Calculated properties

ordered K0.5Na0.5ReN2 (P-3m1, No. 164)
functional: DFT (r2SCAN)
formation energy per atom: -0.4 eV/atom

PNCl2 (I-42d, No. 122)
functional: r²SCAN+D4
formation energy per atom: -0.8 eV/atom
experiment: P4N4Cl8 (phase not stated): formation enthalpy -259.2 kcal/mol (relative to white phosphorus)

LaCoIr2Si2 (Cmmm, No. 65)
functional: DFT (PBE)
formation energy per atom: -0.8 eV/atom

Sr2SnSe3 (P-3m1, No. 164)
functional: r²SCAN+rVV10
volume: 30 Å³ per atom

Li2Al3Si (P-4m2, No. 115)
functional: DFT (r2SCAN)
mass density: 1.83 g/cm³
energy above the convex hull of competing phases: 187 meV atom⁻¹
atomization energy per atom: 3.10 eV/atom
DOS(EF): 0.21 per eV per atom

HfTiNCl2 (P3m1)
functional: r²SCAN+rVV10
transparency bandwidth above the lowest plasmon energy: 0.00 eV
width of the energy window where the principal components of Re ε differ in sign: 1.13 eV
chroma: 13
L*: 69
a* (+ red, − green): -4
CIE b*: 12

Sc7Ru6Cl2 (I4/mmm, No. 139)
functional: r²SCAN+rVV10
mass density: 6.46 g/cm³
energy above the convex hull of competing phases: 40 meV atom⁻¹
atomization energy per atom: 5.68 eV/atom
DOS(EF): 0.44 per eV per atom

DyInPb2 (P4/mmm, No. 123)
functional: DFT (r2SCAN)
volume: 27 Å³ per atom

SnPO3F (Pnma, No. 62)
functional: hybrid DFT (HSE06)
computed band gap: 4.9 eV

ordered LiMgGa2.5Al0.5 (R3m, No. 160)
functional: r²SCAN, from the optical spectrum
plasma frequency ωp of the free electrons: 4.45 eV

La2Hg6Cd8Zn3 (R-3m, No. 166)
functional: a learned potential, quasi-harmonic to first order, on a structure that the potential relaxed and DFT didn't
direction-averaged linear CTE at 300 K (MLIP): 23.4 10⁻⁶/K
average Grüneisen parameter at 300 K from a machine-learning potential: 2.67
constant-volume temperature derivative of pressure at 300 K from a machine-learned force field: 5.13 MPa/K
αa(300 K) from a machine-learned interatomic potential: 27.0 10⁻⁶/K
linear thermal expansion coefficient along the b axis at 300 K from a machine-learned potential: 27.0 10⁻⁶/K
MLIP-predicted c-axis CTE at 300 K: 16.2 10⁻⁶/K

Ag2HgI4 (I-4)
functional: r²SCAN+rVV10
hole effective mass in the heaviest direction: 0.91 mₑ
vertical energy spacing from the valence band edge to the next band below: 0.00 eV
closest approach in energy of the next band to the lowest conduction band in the vicinity of the CBM: 2.13 eV
minimum splitting between the top two valence bands near the VBM: 0.00 eV
m*_max (electrons and holes, all directions): 0.91 mₑ
maximum DOS mass md* of the two carrier types: 1.77 mₑ

RbP (P212121, No. 19)
functional: r²SCAN+rVV10
magnetic moment: 0.0 μ_B/atom

Ca2CoRhH6 (Fm-3m, No. 225)
functional: DFT (PBEsol)
formation energy per atom: -0.6 eV/atom

K2ZrSnTe5 (P-1, No. 2)
functional: r²SCAN+rVV10
formation energy per atom: -0.8 eV/atom

Sr2Hg3Pb (P3m1, No. 156)
functional: r²SCAN with spin-orbit coupling
average spin splitting at the Fermi level (r2SCAN): 79 meV

ScHfRhPt (F-43m, No. 216)
functional: DFT (PBEsol)
mass density: 12.66 g/cm³
DOS(EF): 0.70 per eV per atom

Hf2Cl7 (C2, No. 5)
functional: r²SCAN+rVV10
lowest optical phonon frequency: 36 cm-1
highest optical phonon frequency for q → 0 including the nonanalytic term: 382 cm-1

TlBiS2 (R-3m, No. 166)
functional: r²SCAN+rVV10
mass density: 7.41 g/cm³
energy above the convex hull of competing phases: -21 meV atom⁻¹
atomization energy per atom: 3.26 eV/atom

Cs2RbSbO3 (P213, No. 198)
functional: DFT (r2SCAN)
magnetic moment: 0.0 μ_B/atom

MnCl2 (P42/mnm, No. 136)
functional: time-dependent LDA
energy loss at the strongest EEL peak by time-dependent density functional theory: 21.9 eV

Ca2SbO3(OH)3 (Pmn21, No. 31)
functional: DFT (r2SCAN)
magnetic moment: 0.0 μ_B/atom

ScGa3Al2 (P-3m1, No. 164)
functional: DFT (r2SCAN)
width of the energy window where the principal components of Re ε differ in sign: 0.00 eV
chroma: 1
L*: 90
a* (+ red, − green): -1
CIE b*: 1
minimum plasma energy over polarizations: 4.12 eV

Y2ZnN2S (R-3m, No. 166)
functional: DFT (PBEsol)
mass density: 4.74 g/cm³

Cu2BeSiS4 (I-42m)
functional: DFT (r2SCAN)
volume: 17 Å³ per atom

NaTc3O9 (P-3m1, No. 164)
functional: DFT (r2SCAN)
mass density: 4.79 g/cm³
energy above the convex hull of competing phases: 66 meV atom⁻¹
atomization energy per atom: 5.08 eV/atom
DOS(EF): 0.27 per eV per atom

CaAl2Te4 (R-3m, No. 166)
functional: r²SCAN+rVV10
computed band gap: 0.8 eV

Na2PtO3 (C2/m, No. 12), temperature: 300
functional: Boltzmann equation in PET-MAD (on a structure that the potential relaxed and DFT didn't)
κ-weighted median phonon MFP (MLIP, BTE, 300 K): 35.7 nm

ordered Mg0.5Zn0.5O (I41/amd, No. 141)
functional: r²SCAN, averaged at 300 K
average hole effective mass: 0.957 mₑ

ordered K0.5Li0.5CaPO4 (P-3, No. 147)
functional: DFT (r2SCAN)
remark: without LO-TO splitting
highest Γ-point phonon frequency: 1143 cm-1

Li2HPO4 (Pnma)
functional: DFT (r2SCAN)
volume: 10 Å³ per atom

LiTlPb2 (P4/mmm, No. 123)
functional: DFT (r2SCAN)
magnetic moment: 0.0 μ_B/atom